According to ωB97M(2)//PBE0-D3(BJ), the gas-phase reaction SbH2(OEt) → SbH + EtOH (remark: not checked against measurements) has a ΔrH(298 K) of 102.3 kJ mol⁻¹.

According to PBE0-D3(BJ), the gas-phase reaction PbEt2 → PbHEt + C2H4 (remark: not checked against measurements) has a ΔrH(298 K) of 114.6 kJ mol⁻¹ and an entropy change of the reaction at 298 K and 1 bar of 153 J/(mol K).

At the PBE0-D3(BJ) level, the gas-phase reaction Ti(N(CH3)2)3Cp → Ti(N(CH3)2)3 + Cp (remark: not checked against measurements) shows a heat of reaction, ΔH, at 298 K of 323.5 kJ mol⁻¹ and a Δ_rS(298 K, 1 bar) of 216 J/(mol K).

According to PBE0-D3(BJ), the gas-phase reaction ZrCp2Cl2 + NH3 → ZrCp2Cl(NH2) + HCl (remark: not checked against measurements) has a ΔrH(298 K) of 100.3 kJ mol⁻¹ and an entropy change of the reaction at 298 K and 1 bar of 2 J/(mol K).

According to PBE0-D3(BJ), the gas-phase reaction GaI3 + NH3 → GaI2(NH2) + HI (remark: not checked against measurements) has a ΔrH(298 K) of 84.3 kJ mol⁻¹ and an entropy change of the reaction at 298 K and 1 bar of 15 J/(mol K).

At the CCSD(T)//ωB97X-D3(BJ) level, the gas-phase silylation BBr3 + Si2H6 → BBr2SiH3 + SiH3Br (remark: not checked against measurements) shows a reaction enthalpy ΔH_r (298 K) of -9.1 kJ mol⁻¹.

At the ωB97M(2)//PBE0-D3(BJ) level, the gas-phase reaction GaMe2(OiPr) + NH3 → GaMe2(NH2) + iPrOH (remark: not checked against measurements) shows a ΔrH(298 K) of 24.3 kJ mol⁻¹.

At the ωB97M(2)//PBE0-D3(BJ) level, the gas-phase reaction CH3CH2CHCH2 → CH3CHCHCH2 + H (remark: not checked against measurements) shows a heat of reaction, ΔH, at 298 K of 354.5 kJ mol⁻¹.

At the r²SCAN-D4//PBE0-D3(BJ) level, the gas-phase reaction SnMe4 + HF → SnMe3F + CH4 (remark: not checked against measurements) shows a ΔrH(298 K) of -111.4 kJ mol⁻¹.

At the ωB97M(2)//PBE0-D3(BJ) level, the gas-phase reaction ZrCp(OiPr)3 → ZrCpH(OiPr)2 + Me2CO (remark: not checked against measurements) shows a ΔrH(298 K) of 205.8 kJ mol⁻¹.

At the ωB97M-V//PBE0-D3(BJ) level, the gas-phase reaction SiI3OCH3 → SiIOCH3 + I2 (remark: not checked against measurements) shows a heat of reaction, ΔH, at 298 K of 266.8 kJ mol⁻¹.

At the PBE0-D3(BJ) level, the gas-phase reaction Ga(NMe2)3 + HF → GaF(NMe2)2 + HNMe2 (remark: not checked against measurements) shows a ΔrH(298 K) of -59.5 kJ mol⁻¹ and an entropy change of the reaction at 298 K and 1 bar of 42 J/(mol K).

According to rev-vdW-DF2//PBE0-D3(BJ), the gas-phase reaction CH2C(NH2)NH2 → CH2CNH2 + NH2 (remark: not checked against measurements) has a heat of reaction, ΔH, at 298 K of 419.0 kJ mol⁻¹.

At the rev-vdW-DF2//PBE0-D3(BJ) level, the gas-phase reaction ScCp3 → ScCp2 + Cp (remark: not checked against measurements) shows a heat of reaction, ΔH, at 298 K of 293.9 kJ mol⁻¹.

According to ωB97M(2)//PBE0-D3(BJ), the gas-phase reaction SiH3(NsBu2) + H2O → SiH3(OH) + HNsBu2 (remark: not checked against measurements) has a ΔrH(298 K) of -43.3 kJ mol⁻¹.

According to ωB97M-V//ωB97X-D3(BJ), the bimolecular gas-phase abstraction step OH + SiH₃CH₃ → H₂O + SiH₂CH₃ has a reaction enthalpy ΔH_r (298 K) of -98.4 kJ mol⁻¹, a ΔG_rxn (100 °C, 1 bar) of -105.0 kJ mol⁻¹, a ΔG_rxn (200 °C, 1 bar) of -106.7 kJ mol⁻¹, a ΔG_rxn (300 °C, 1 bar) of -108.4 kJ mol⁻¹ and a ΔG_rxn (400 °C, 1 bar) of -110.0 kJ mol⁻¹.

At the r²SCAN-D4//ωB97X-D3(BJ) level, the bimolecular gas-phase abstraction step CH₃ + Al(C₂H₅)₃ → CH₄ + Al(CH₃CH)(C₂H₅)₂ shows a reaction enthalpy ΔH_r (298 K) of -53.3 kJ mol⁻¹.

At the r²SCAN+rVV10//PBE0-D3(BJ) level, the gas-phase reaction Si(CH3)3(N(C(CH3)(NCH(CH3)2))(CH(CH3)2)) → Si(CH3)3(N(C(CH3)(NH))(CH(CH3)2)) + CH3CHCH2 (remark: not checked against measurements; a species has a lower, rearranged form) shows a heat of reaction, ΔH, at 298 K of 79.5 kJ mol⁻¹.

According to CCSD(T)//PBE0-D3(BJ), the gas-phase reaction AlH2(NMe2) → AlH + HNMe2 (remark: not checked against measurements) has a ΔrH(298 K) of 212.0 kJ mol⁻¹.

At the rev-vdW-DF2//PBE0-D3(BJ) level, the gas-phase reaction Al(Me-amd)(C2H5)2 → AlH(Me-amd)(C2H5) + C2H4 (Me-amd: N,N'-dimethylacetamidinate) (remark: the same calculation in ωB97M-V missed its lab check) shows a heat of reaction, ΔH, at 298 K of 112.5 kJ mol⁻¹.

At the CCSD(T)//PBE0-D3(BJ) level, the gas-phase reaction SiH2Br2 + HF → SiHFBr2 + H2 shows a ΔrH(298 K) of -125.8 kJ mol⁻¹.

According to r²SCAN-D4//PBE0-D3(BJ), the gas-phase reaction AlMe2(NHtBu) → AlMe2(NH2) + Me2C=CH2 (remark: not checked against measurements) has a ΔrH(298 K) of 56.5 kJ mol⁻¹.

At the ωB97M-V//PBE0-D3(BJ) level, the gas-phase reaction PCl3 + H2O → PCl2(OH) + HCl (remark: not checked against measurements) shows a ΔrH(298 K) of -26.3 kJ mol⁻¹, a G(products) − G(reactants) at 298 K and 1 bar of -27 kJ mol⁻¹, a G(products) − G(reactants) at 500 K and 1 bar of -27 kJ mol⁻¹ and a G(products) − G(reactants) at 700 K and 1 bar of -27 kJ mol⁻¹.

At the optB88-vdW//PBE0-D3(BJ) level, the gas-phase reaction Ir(EtCp)(cod) → Ir(cod) + EtCp (cod: 1,5-cyclooctadiene) (remark: not checked against measurements) shows a heat of reaction, ΔH, at 298 K of 425.3 kJ mol⁻¹.

At the r²SCAN-D4//PBE0-D3(BJ) level, the gas-phase reaction W(OEt)5 → W(OH)(OEt)4 + C2H4 (remark: not checked against measurements) shows a ΔrH(298 K) of 67.1 kJ mol⁻¹.

According to ωB97M-V//ωB97X-D3(BJ), the gas-phase reaction WCl5 + cyclo[OSiH2OSiH2] → W(OSiH2OSiH2Cl)Cl4 (second reactant: a molecular model of a siloxane ring of two Si; surface modeled: silica) (remark: not checked against measurements; strong spin-orbit coupling is left out) has a reaction enthalpy ΔH_r (298 K) of -166.0 kJ mol⁻¹, a ΔG_rxn (100 °C, 1 bar) of -112.5 kJ mol⁻¹, a ΔG_rxn (200 °C, 1 bar) of -96.9 kJ mol⁻¹, a ΔG_rxn (300 °C, 1 bar) of -81.2 kJ mol⁻¹ and a ΔG_rxn (400 °C, 1 bar) of -65.5 kJ mol⁻¹.

At the ωB97M-V//PBE0-D3(BJ) level, the gas-phase reaction Cu(hfac)2 + H2 → CuH(hfac) + Hhfac (hfac: hexafluoroacetylacetonato) (remark: not checked against measurements) shows a ΔrH(298 K) of 148.7 kJ mol⁻¹, a G(products) − G(reactants) at 298 K and 1 bar of 121 kJ mol⁻¹, a G(products) − G(reactants) at 500 K and 1 bar of 100 kJ mol⁻¹ and a G(products) − G(reactants) at 700 K and 1 bar of 79 kJ mol⁻¹.

At the rev-vdW-DF2//PBE0-D3(BJ) level, the gas-phase reaction PhMe → cyclo[CCHCHCHCHCH] + CH3 (remark: not checked against measurements) shows a heat of reaction, ΔH, at 298 K of 423.5 kJ mol⁻¹.

At the PBE0-D3(BJ) level, the gas-phase reaction GeH2 → Ge + H2 (remark: not checked against measurements) shows a ΔrH(298 K) of 126.4 kJ mol⁻¹ and an entropy change of the reaction at 298 K and 1 bar of 78 J/(mol K).

According to ωB97M-V//PBE0-D3(BJ), the gas-phase reaction AlH(CH3)2 → AlH(CH2) + CH4 (remark: not checked against measurements) has a heat of reaction, ΔH, at 298 K of 264.2 kJ mol⁻¹.

According to CCSD(T)//ωB97X-D3(BJ), the gas-phase ligand exchange SiHCl3 + AlCl3 → SiCl4 + AlHCl2 (remark: not checked against measurements) has a reaction enthalpy ΔH_r (298 K) of 61.7 kJ mol⁻¹.

According to CCSD(T)//ωB97X-D3(BJ), gas-phase ligand exchange between HfF₄ and Al(CH₃)₂Cl to form HfClF₃ and Al(CH₃)₂F (remark: not checked against measurements) has a reaction enthalpy ΔH_r (298 K) of -3.9 kJ mol⁻¹.